First-principles data

the gas-phase dissociative electron attachment e⁻ + Se(vinyl)2 → Se(vinyl)⁻ + C2H3 was studied in B2GP-PLYP-D3(BJ)//ωB97X-D3(BJ) (remark: not checked against measurements), where its thermochemical threshold energy at 0 K equals 0.99 eV.

Within harmonic transition-state theory on RPBE//rev-vdW-DF2, the reaction Ni(acac)* + H* → Ni* + Hacac* on Ni(111) (Hacac: acetylacetone (enol), acac: acetylacetonate) (remark: the saddle is only one stage's, and another may be higher; DFT didn't follow the whole path) is found to have a log10 of the forward rate constant in s⁻¹ (200 °C, per site at unit coverages) of -12.0, a log10 of the forward rate constant in s⁻¹ (300 °C, per site at unit coverages) of -7.9, a log10 of the forward rate constant in s⁻¹ (400 °C, per site at unit coverages) of -5.0 and a log10 of the backward rate constant in s⁻¹ (300 °C, per site at unit coverages) of 8.0.

Within ωB97M-V/SMD//B3LYP-D4, the aqueous cleavage of the Ge-H bond of GeH(GeH3)2-H (a cluster model of germanium) by acid hydrolysis with H3O⁺ (3 further explicit waters, etchant at 1 mol/L, direct path with no adduct) (remark: this method missed its lab check; the change with temperature is unreliable; ωB97M-V's barriers for Ge and SiGe are far above those from measured etch rates) is found to have a Gibbs energy barrier at 80 °C (largest rise from the reactants or any minimum reached first) of 150.2 kJ/mol, a log10 of the Eyring rate per bond in s⁻¹ (80 °C, 1 mol/L of etchant) of -9.4, a Gibbs energy barrier at 160 °C (largest rise from the reactants or any minimum reached first) of 164.2 kJ/mol and a log10 of the Eyring rate per bond in s⁻¹ (160 °C, 1 mol/L of etchant) of -6.8.

the hcp Ru(0001) / 7 atomic planes of N-terminated rock-salt TiN(111) / bcc Mo(110) junction (listed from the bottom up, matched at 15:12:14 surface cells, strained by up to 3.8%, each crystal's close-packed rows turned from the last one's by 19° then 0°) was studied in RPBE (remark: the same calculation in r2SCAN missed its lab check; an idealized interface), where its work of adhesion (between the lower Ru and the TiN) equals 1.87 J/m² and its work of adhesion (between the TiN and the upper Mo) equals 3.79 J/m².

Within r2SCAN+rVV10, a parallel bilayer of SnS2 on H-MoTe2 midway between AbA BcA and AbA CaB stacking (sites lettered from the bottom, anions in capitals, strained to a common lattice) (remark: not checked against measurements; rough, as the gap is nearly or fully closed) is found to have an energy relative to AbA BcA stacking of 27.49 meV per unit cell, an interlayer spacing between the facing atomic planes of 3.439 Å and an electrostatic potential step (vacuum above minus below) of -69.9 mV.

Within DD-RSH-CAM, the Ti<sub>Al</sub> defect in YAG (Y<sub>3</sub>Al<sub>5</sub>O<sub>12</sub>) (on the 16a site with 6 O neighbours at a mean 1.92 Å) (remark: the carriers may be the host's own; a charge may not be stable; this method missed its lab check) is found to have a lowest stable charge of -1 e.

The etch step (*O)SiF3 + HCOOH(g) → *OH + SiF3(OCHO)(g) (HCOOH breaking the last Si-O back bond; once the site has reacted with 2 HF) on amorphous SiO2 with 4.1 OH per nm² (at the Si that starts bonded to F at 1.56, F at 1.57, F at 1.57 and O at 1.60 Å, whose 1.60 Å bond breaks, 1.45 nm² cell) was studied in HSE06-D3(BJ)//r2SCAN+rVV10 with a CCSD(T) cluster correction (remark: not checked against measurements; a better way to the gas may need less; one patch of a glass that a learned potential made; one site of one small amorphous model; the surface is metastable, as it has a lower form), where its desorption energy of the gaseous product equals 0.37 eV.

Within r2SCAN+rVV10, the reaction Si-H* + MoO2Cl2 → Si-MoO2Cl* + HCl (ligand exchange on a hydrogen-ended surface) on Si<sub>0.5</sub>Ge<sub>0.5</sub>(100)-(2×1) slab whose dimer atoms each carry one H (1.22 nm² cell) (remark: not checked against measurements; one random arrangement of the alloy) is found to have an adsorption energy before reaction (negative if bound) of -0.46 eV, a reaction energy (from the separated reactants to the separated products) of 0.62 eV, a reaction energy (from the separated reactants to the adsorbed products, before desorption) of 0.29 eV and a desorption energy of the gaseous product of 0.33 eV.

Within r2SCAN + SOC, LuNiPb (P-62m) (r2SCAN structure) is found to have a ballistic conductance per area (across the (0001) plane) of 0.504 ×10¹⁵ S/m², a ballistic conductance per area (across the (10-10) plane) of 0.162 ×10¹⁵ S/m², a ballistic conductance per area (across the (11-20) plane) of 0.159 ×10¹⁵ S/m² and a ballistic conductance per area (across the (10-11) plane) of 0.443 ×10¹⁵ S/m².

polar orthorhombic Hf<sub>0.5</sub>Zr<sub>0.5</sub>O<sub>2</sub> (space group Pca2_1) with 12.5% of the cations replaced by Ga and 12.5% by Ta (stress-free, one quasi-random Hf12Zr12Ga4Ta4O64 cell, single domain, axis 1 the long one and 3 along the polarization as counted from fluorite) was studied in PBEsol (remark: not checked against measurements), where its elastic constant C44 equals 71 GPa, its elastic constant C55 equals 64 GPa and its elastic constant C66 equals 99 GPa.

wz-ZnO:Li,Sc with 16.7% Li and 16.7% Sc as percentages of all cation sites (stress-free, one quasi-random Zn32Li8Sc8O48 cell, single domain) was studied in PBEsol (remark: not checked against measurements), where its piezoelectric constant e33 equals 2.34 C/m², its piezoelectric constant e31 equals -0.53 C/m², its piezoelectric constant e15 equals -0.39 C/m² and its piezoelectric constant e31,f of a clamped film equals -2.32 C/m².

tetragonal P42/nmc Hf<sub>0.5</sub>Zr<sub>0.5</sub>O<sub>2</sub> with Gd substituting 18.8% of the cation sites and charge-compensating vacancies on 4.69% of the O sites (stress-free, one quasi-random Hf13Zr13Gd6O61 cell) was studied in HSE06 (remark: not checked against measurements; the tetragonal cell is distorted, and is tetragonal only on average; nearer to cubic than to tetragonal), where its shortest edge of the pseudocubic cell equals 5.148 Å, its middle edge of the pseudocubic cell equals 5.158 Å and its longest edge of the pseudocubic cell equals 5.158 Å.

An O atom (bonded to 3 In; 3.89 Å from the defect) at an O vacancy holding two H (charge +2; as one H on metal and a hydroxyl; the missing O was bonded to 4 In; nearest metals In at 2.1 Å, In at 2.5 Å, In at 2.8 Å, In at 2.9 Å and In at 3.5 Å) in In<sub>2</sub>O<sub>3</sub> (amorphous) was studied in r2SCAN (remark: such values missed their lab check; a learned potential made the glass), where its quadrupole coupling C_Q of ¹⁷O equals 4.12 MHz and its field-gradient asymmetry η equals 0.77.

Yttrium on a rhenium site at an I2-type (0001) stacking fault in Re (P6<sub>3</sub>/mmc) was studied in RPBE on r2SCAN geometries (remark: not checked against measurements), where its segregation energy (on the site nearest the fault plane, negative if bound) equals -0.848 eV.

Within r2SCAN, a Si dangling bond (backed by two O and one Ge) near the interface of SiO2 on Ge(001) (1.1 Å into the amorphous SiO2 from interface 2, total charge 0, reaction: Si• + H2O → Si-OH + H) (remark: one path at one site in one model; the released atom ends up bonded, not free; more than one step, with one saddle converged; not checked against measurements) is found to have an energy of the transition state relative to the neutral dangling bond alone and H2O in the gas of 0.07 eV.

Within r2SCAN on HSE06 geometries, the Vac<sub>O</sub>-Vac<sub>O</sub> complex in o-HfO<sub>2</sub> (Pca2<sub>1</sub>) (charge -1, spin 1/2, on the O site with 4 Hf at a mean 2.18 Å and the O site with 4 Hf at a mean 2.18 Å, about C1 symmetry, nucleus: O with 3 Hf at 2.02 to 2.16 Å, 3.59 Å from the atom with the most spin) (remark: this charge is never the stable one; the electron may be partly the host's own) is found to have a quadrupole coupling eQVzz/h of ¹⁷O of 1.76 MHz and a net spin on the atom (in its Voronoi cell) of 0.042 electrons.

Within PBE0-D3(BJ)/SMD//B3LYP-D4, the aqueous reaction HF + [Si(OH)3(OIn(OH)3)]⁻ → Si(OH)4 + [InF(OH)3]⁻ (undissociated molecules at 1 mol/L in pure water, no explicit solvent) (remark: checked against only a few measurements; the continuum hydrates HF too weakly; continuum solvation is poor at so high a charge) is found to have a Gibbs energy of reaction at 25 °C of -26.5 kJ/mol.

Within HISS, a Ge dangling bond (backed by two Ge and one O) with added F near the interface of Al2O3 on Ge(001) (0.8 Å into the Ge from interface 1, the upper (001) face of Ge against Al2O3) (remark: one site in one model; the site was built around H, so may be tight; a lower structure may be missing; the passivant also bonds to other atoms; not checked against measurements) is found to have a passivation reaction energy (negative if exothermic) exchanging atoms with F2 molecules (Fermi level at mid-gap of Ge) of -4.29 eV and a passivation reaction energy (negative if exothermic) from HF, releasing 1/2 H2 (Fermi level at mid-gap of Ge) of -1.25 eV.

An O atom (neighbours Ga at 1.87 Å (which has 4 O), Ga at 1.87 Å (4 O), Ga at 1.88 Å (4 O)) in amorphous multicomponent oxide with In, Ga and Zn cations in a mole ratio of 1:3:2 (defect-free, quenched sample 4, 1 eV broadening, energy scale calibrated to ZnO's measured peak) was studied in r2SCAN with half a core hole (remark: not checked against measurements; a learned potential made the glass), where its peak cross-section of the O K-edge absorption (1st of 2 peaks) equals 1.08 Mb and its peak cross-section of the O K-edge absorption (2nd of 2 peaks) equals 1.51 Mb.

The reaction AsH3(g) → AsH2* + H* (dissociative adsorption; AsH2 goes to the Si adatom and H to the Si rest atom) at an adatom and the nearest rest atom (bare Si and bare Si) on clean silicon (111) surface with a 2×2 array of adatoms (1.54 nm² cell) was studied in RPBE//r2SCAN+rVV10 (remark: r2SCAN+rVV10 missed its lab check on barriers), where its activation barrier (from the adsorbed state) equals 0.18 eV, its transition-state energy (relative to the separated reactants) equals 0.16 eV and its reverse barrier equals 1.84 eV.

Cl at the Σ7 (321)[-111] symmetric tilt grain boundary in fcc Rh (1.23 solute atoms per nm²) was studied in RPBE (remark: the same calculation in r2SCAN missed its lab check), where its segregation energy from its most stable site in bulk Rh (negative if bound) (most stable site) equals -1.46 eV.

Within r2SCAN-D4//ωB97X-D3(BJ), the electron-induced cleavage of a free CoBr(CO)<sub>2</sub> molecule into neutral CoBr(CO), the CO⁺ fragment ion and 2 outgoing electrons (remark: not checked against measurements) is found to have a thermochemical threshold energy at 0 K of 15.12 eV.

the reaction Ru(Me-amd)2(CO)2* → Ru(CH3NC(CH3)NCH2)(Me-amd)(CO)2* + H* on Ru(0001) precovered with 5.0 O per nm² (1.59 nm² cell, Me-amd: N,N'-dimethylacetamidinate) was studied in r2SCAN+rVV10//rev-vdW-DF2 (remark: the same calculation in rev-vdW-DF2 missed its lab check on clean surfaces' barriers), where its activation barrier from the adsorbed reactant equals 0.74 eV, its energy of the transition state relative to the gas-phase reactant equals -2.87 eV and its energy of the transition state less that on the clean surface, both relative to the gas equals 0.78 eV.

Within transition-state theory with Eckart tunneling on r2SCAN-D4//ωB97X-D3(BJ), the gas-phase ligand exchange Pt(acac)2 + BH3 → PtH(acac) + BH2OC(CH3)(CHC(CH3)(O)) (acac: acetylacetonate) (remark: not checked against measurements; the pair may be trapped as a complex) is found to have a log10 of the rate constant in cm³ molecule⁻¹ s⁻¹ (100 °C, high-pressure limit) of -17.2, a log10 of the rate constant in cm³ molecule⁻¹ s⁻¹ (200 °C, high-pressure limit) of -16.4, a log10 of the rate constant in cm³ molecule⁻¹ s⁻¹ (300 °C, high-pressure limit) of -15.8 and a log10 of the rate constant in cm³ molecule⁻¹ s⁻¹ (400 °C, high-pressure limit) of -15.4.

a free-standing (100) film of 5 cation layers cut from non-polar orthorhombic (Pbcn) ZrO2 (indexed on a 5.0 × 5.6 × 5.2 Å cell, bare) was studied in LDA on r2SCAN+rVV10 geometries (remark: not checked against measurements; the Pbcn crystal isn't quite a minimum; it may have no barrier to the lower form; only metastable), where its surface energy (mean of both faces) equals 2.00 J/m², its energy relative to the bulk monoclinic (P21/c) phase equals 924.1 meV per cation and its magnitude of the difference between its faces' vacuum levels equals 0.00 eV.

Zn+Si co-substituted AlN in the zinc blende structure (cation site fractions: Zn 16.7%, Si 16.7%) (stress-free, one quasi-random Al32Zn8Si8N48 cell) was studied in LDA (remark: the same calculation in HSE06 missed its lab check), where its calculated band gap (counting any defect levels) equals 2.44 eV.

Within HSE06 on r2SCAN geometries, an O atom (neighbours Ga at 1.83 Å (which has 4 O), Ga at 1.87 Å (4 O), Zn at 2.01 Å (4 O); H at 2.13 Å; 2.13 Å from the defect) at interstitial H (charge 0; as H on metal; nearest metals Zn at 1.9 Å, Ga at 1.9 Å, Ga at 2.2 Å, Ga at 2.9 Å and Zn at 2.9 Å) in amorphous gallium-zinc oxide (5:1 Ga:Zn) (remark: a learned potential made the glass; this form is never the stable one in HSE06) is found to have an isotropic ¹⁷O hyperfine coupling of -43.9 MHz, a principal ¹⁷O hyperfine value (smallest in size) of -24.3 MHz, a principal ¹⁷O hyperfine value (middle in size) of -24.5 MHz and a principal ¹⁷O hyperfine value (largest in size) of -83.0 MHz.

gaseous Al(NH2)3 (name: triamidoaluminium) was studied in ωB97M-V without VV10//ωB97X-D3(BJ), where its dipole moment equals 0.01 D.

Within r2SCAN+rVV10, (dimethylamino)trimethylsilane adsorbed on clean copper (100) surface (1.01 nm² cell) is found to have a molecular adsorption energy (negative if bound) of -1.08 eV.

Within HSE06 on r2SCAN geometries, an O atom (bonded to 1 In, 1 Ga and 2 Zn at 1.90 to 2.15 Å) in amorphous InGaZnO4 (cooled at 270 K/ps) (defect-free, quenched sample 6) (remark: such values missed their lab check; a learned potential made the glass) is found to have a quadrupole coupling C_Q of ¹⁷O of 4.36 MHz.

Within r2SCAN+rVV10, Ta/N co-substituted polar orthorhombic HfO<sub>2</sub>, Ta at 3.12% of the cation sublattice and N at 1.56% of the anion sublattice (stress-free, one quasi-random Hf31TaO63N cell, single domain, axis 1 the long one and 3 along the polarization as counted from fluorite) (remark: not checked against measurements) is found to have an elastic constant C11 of 411 GPa, an elastic constant C22 of 421 GPa, an elastic constant C33 of 413 GPa, an elastic constant C23 of 136 GPa, an elastic constant C13 of 120 GPa and an elastic constant C12 of 157 GPa.

Within r2SCAN+rVV10//rev-vdW-DF2, CH<sub>3</sub>N(CH<sub>3</sub>)CHC(CH<sub>2</sub>)O adsorbed on Ni-terminated δ-Ni<sub>2</sub>Si(100) (axes b < a < c) (remark: the same calculation in rev-vdW-DF2 missed its lab check) is found to have a formation energy (against CH4(g), H2O(g), NH3(g) and H2(g)) of 4.70 eV.